Computed values

When Al6Si5 in R-3c (-2.4% biaxial strain in the (0001) plane, other dimensions held) is calculated with GGA-PBEsol (remark: without LO-TO splitting), the highest phonon wavenumber at q = 0 (without LO–TO splitting) is 467 cm⁻¹. We ran HISS on Ba₂Ag₂IBr₅ in Cm (remark: doubtful: it includes the strain energy of another functional's geometry) and found that its mixing energy relative to BaAgI₃ and BaAgBr₃ in the C2/m structure is 7.120 meV/atom. We ran LDA on Ga₄C₂SSe in I4̄ and found that its formation energy is -0.14 eV/atom. We ran GGA-PBEsol on In4Al4NAs7 in R3m and found that its volume is 23.7 A^3/atom. We ran LDA on MgCdSe₂ in P4̄m2 and found that its calculated direct gap E_g,dir is 1.225 eV. When Mg3La3CuAu2Zn3 in Imm2 is calculated with AM05, the calculated band gap is 0.00 eV. We ran MS2 on TaPd₂ in Immm (+3.6% (001) biaxial strain, out-of-plane dimension fixed) (remark: doubtful: the average over energy may be far from the value at the Fermi level itself, and can even change the other way) and found that its mean density of states in a window of roughly ±0.2 eV centred on E_F is 0.645 states/eV per atom. When Mg₃PtAu₂ in P4/mmm is calculated with HSE, the mean density of states in a window of roughly ±0.2 eV centred on E_F is 0.258 states/eV per atom.